trigonal ordered Hf<sub>0.5</sub>Ti<sub>0.5</sub>S<sub>2</sub> [No. 164]
functional: PBE+D3(BJ)
bulk modulus: 41 GPa

cubic TaGe [No. 216]
functional: LDA
volume: 23.5 Å³/atom

trigonal PbSi<sub>5</sub>C<sub>3</sub>Ge<sub>3</sub> [No. 156], +0.75% uniaxial strain along [1-100]
functional: PBEsol
mean transverse strain: -0.168 %

monoclinic TiVO<sub>4</sub> [No. 7], +1.12% shear strain between [001] and [010]
functional: PBEsol
density of states within about 0.4 eV of the Fermi level: 0.380 states/eV per atom
spin polarisation near the Fermi level: 82.38 %
largest spin moment on one atom: 0.945 μB
energy relative to the unstrained cell: 0.622 meV/atom
shear stress: 1.795 GPa

SnGa2Te4, sheet
functional: HSE06
remark: doubtful: this k-mesh is coarse for a metal
work function: 5.14 eV

trigonal W<sub>2</sub>MoO<sub>9</sub> [No. 164], +1% biaxial strain in the (0001) plane
functional: HSE06@PBE
calculated smallest direct gap: 2.099 eV

hexagonal Ba<sub>3</sub>BPO<sub>7</sub> [No. 186]
functional: SevenNet-0 (machine-learned potential)
volume: 16.8 Å³/atom

rhombohedral BaTiO<sub>3</sub>
functional: SevenNet-l3i5 (machine-learned potential)
formation energy: -3.09 eV/atom
observed: BaTiO3 (P4mm): formation enthalpy -3.424 eV/atom